Q: What does r2SCAN+rVV10 give for a capacitor stack at 0 V (film: wurtzite Ga0.67Sc0.33N (0001), both electrodes: B-terminated ZrB2 (0001)) (8 cation planes thick, ordered alloy with zigzag chains of the rarer cation, AlB2-type ZrB2 strained to fit the film, abrupt single-domain model, at the interface that the polarization points toward) (remark: not checked against measurements)?
A: The d(outermost film cations–first electrode plane) is 2.30 Å, the buckling of the interfacial electrode plane is 0.09 Å, the Bader charge per unit area of the electrode half nearer the interface is -3.26 e/nm², the average atoms-in-molecules (AIM) charge q(N) of the film's outermost nitrogen is -1.66 e and the maximum height of the film's N atoms above its outermost cation plane is -0.62 Å.

Task: estimate the r2SCAN+rVV10 result for an MFM capacitor at 0 V (ferroelectric: Pca21 Hf0.5Zr0.5O2 (111), both electrodes: Pt (111)) (6 cation planes thick, ordered alloy, fcc Pt strained to fit the film, abrupt single-domain model, polarization counted from cubic fluorite, with Al in place of all the outermost cations and 1/2 O removed for each outermost cation at its top interface, polarized away from the top interface, at the interface that the polarization points away from) (remark: not checked against measurements; an electrode reconstructed; the film reconstructed here).
Answer: d(outermost film cations–first electrode plane) 2.70 Å, buckling of the interfacial electrode plane 0.34 Å, Bader charge per unit area of the electrode half nearer the interface -0.01 e/nm², average atoms-in-molecules (AIM) charge q(O) of the film's outermost oxygen -1.42 e and maximum height of the film's O atoms above its outermost cation plane 0.87 Å